monoclinic HfO2 [P21/c], Ca on Hf's site next to In on Hf's site by HSE (remark: shallow levels aren't counted) -> most negative thermodynamically stable charge state -3 e
m-zirconia, Si$_\text{Zr}$-Ta$_\text{Zr}$ pair by HSE (remark: some electrons of Si_Zr–Ta_Zr(-2) may be the host's own; shallow levels aren't counted) -> most negative thermodynamically stable charge state -2 e